| Compound | Symmetry | Functional | Ordinary refractive index at 589 nm | Refractive index n in the crystallographic c direction at λ = 589 nm |
|---|---|---|---|---|
| SrZrN2 | I-42d | r2SCAN shifted to the HSE06 gap | 2.53 | 2.45 |